First-principles data

With HSE, we obtain for monoclinic Bi4Au3AgCa2Ba2 (#8) (remark: doubtful: it includes the strain energy of another functional's geometry) a mixing energy relative to BaCaAu2Bi2 and BaCaAg2Bi2 in the P-3m1 structure of 3.002 meV atom⁻¹.